As$_{2}$Se$_{3}$ (#12), interstitial chromium atom (Cr$_{i}$) | r2SCAN+rVV10 with HSE06 band edges (remark: a lower state may be missing; a further charge may be stable; a charge may not be stable; this method missed its lab check) | lowest thermodynamically stable charge state -1 e
ligand-exchange pathway from IrF$_{6}$ + SiH(CH$_{3}$)$_{3}$ to IrHF$_{5}$ + SiF(CH$_{3}$)$_{3}$ in the gas phase | ωB97X-D3(BJ) | r(Ir–F) of the reacting bond in the first reactant 1.83 Å | Ir–F Mayer bond order in the first reactant (reacting bond) 0.96 | net charge on the Ir atom in reactant 1 by Hirshfeld partitioning 0.87 e | R_Si–H (reacting bond in reactant 2) 1.49 Å | Si–H Mayer bond order in the second reactant (reacting bond) 0.94 | q(Si) (Hirshfeld, second reactant) 0.36 e
slab model of the orthorhombic Pca21 ZrO$_{2}$ (010) surface (free-standing, 8 cation layers), polar c axis, coverage of 2 H$_{2}$O per 27 Å² on each face | PBEsol on r2SCAN+rVV10 geometries (remark: not checked against measurements; sensitive to the arrangement of H) | size of the vacuum-level shift from one face to the other 0.00 eV
NiSi (#62), nickel monovacancy (V$_{Ni}$) | r²SCAN | ΔV$_{rel}$, 192-site supercell -4.2 Å³ | shortest vacancy–Si distance 2.09 Å